DFT results

DFT (r2SCAN) gives an O atom (bonded to 1 In and 2 Ga; 3.76 Å from the defect) at interstitial H (charge -1; as a hydroxyl; nearest metals In at 2.5 Å, Ga at 2.7 Å, In at 2.8 Å, In at 2.8 Å and In at 3.1 Å) in amorphous In-Ga mixed oxide with a molar In-to-Ga ratio of 3:1 (remark: such values missed their lab check; a learned potential made the glass; metals trap two of the electrons, and in HSE06 such forms are almost never as stable as charge +1) a ¹⁷O C_Q of 4.60 MHz and an asymmetry parameter η of the electric field gradient tensor of 0.20.

r²SCAN on HSE06 geometries predicts that substitutional Hg on the Si site in β-N$_{4}$Si$_{3}$ (charge -1, spin 1/2, about Cs symmetry, nucleus: Si with 4 N at 1.66 to 1.75 Å, 4.17 Å from the atom with the most spin, mean of 2 alike) has an integrated spin magnetization in the atom's Voronoi volume of 0.003 electrons.